First-principles data

Compound & Functional & Remark & Result \\
\hline
cubic Al(111)/hexagonal Sr3GaN3(0001) interface & r²SCAN+rVV10 with HSE06 band edges & this method failed a lab check: a barrier's change between two metals on one substrate & n-type Schottky barrier -0.358 eV; p-type Schottky barrier 1.78 eV \\
ML arsenene supported on Sb(0001) & r²SCAN+rVV10 with HSE06 band edges & this method failed a lab check: a barrier's change between two contacts, against spectra & n-type Schottky barrier 0.558 eV; p-type Schottky barrier 1.55 eV \\
monoclinic NbAs2(001)/monoclinic MgGeO3(010) interface & r²SCAN+rVV10 with HSE06 band edges & this method failed a lab check: a barrier's change between two metals on one substrate & n-type Schottky barrier 0.264 eV; p-type Schottky barrier 4.32 eV \\
W(110) on BaF2(111) & r²SCAN+rVV10 with HSE06 band edges & - & n-type Schottky barrier 3.53 eV \\